First-principles data

PtPd₈As₂ [P1̄], neutral Pd vacancy (next to 3 As, 8 Pd and 2 Pt), 33-atom host supercell
functional: hybrid DFT (HSE06)
near-Fermi-level density of states (DOS, window half-width ≈ 0.4 eV): 0.479 states/eV per atom

MoCuAl2 [Cmmm], neutral Al-on-Mo antisite, 32-atom cell, from the pure elements
functional: DFT (r2SCAN)
energy of formation: 0.19 eV